transition-state theory on r2SCAN+rVV10 (no better than guessing on published processes) gives the initial uptake of bis(cyclopentadienyl)dimethylhafnium after the inhibitor 3-hexyne (100 Pa; a full layer wherever it stays) on W(110) (bare) against a-Si₃N₄ terminated by NH₂ at 4.3 per nm² and NH at 4.3 per nm² (precursor at 10 Pa) (remark: this method missed its lab check on sticking probabilities; first steps on ideal surfaces, not a film's selectivity; one patch of a glass that a learned potential made; the slab has a lower form; this approach missed its lab check on selectivity; uptake on W(110) may be too low) a log10 of the uptake rate ratio of W(110) to Si₃N₄ at 150 °C of -28.5, a log10 of the uptake rate ratio of W(110) to Si₃N₄ at 250 °C of -23.2 and a log10 of the uptake rate ratio of W(110) to Si₃N₄ at 350 °C of -20.0.